Computed values

Crystal & Space group & System & Method & Elastic Debye temperature [K] \\
\hline
Ac$_{2}$SH$_{4}$ & R$\bar{3}$m, No. 166 & - & r2SCAN & 316.2 \\
CoPtAs & F$\bar{4}$3m, No. 216 & - & PBEsol & 175.2 \\
Au$_{3}$Ag & I4/mmm, No. 139 & - & HSE06 & 169.2 \\
Cs$_{2}$BaZn$_{2}$Te$_{4}$ & C2/m, No. 12 & - & r2SCAN & 141.3 \\
Al$_{5}$InNP$_{3}$As$_{2}$ & Pm, No. 6 & - & GFN1-xTB (tight binding) & 333.6 \\
TaPtGe & P21/m & - & r2SCAN & 292.5 \\
NbTa$_{4}$Mo & C2/m, No. 12 & on the lattice of NbW4Mo & r2SCAN & 297.3 \\
TaWNiAl$_{5}$ & Pmm2, No. 25 & - & HSE06 & 462.1 \\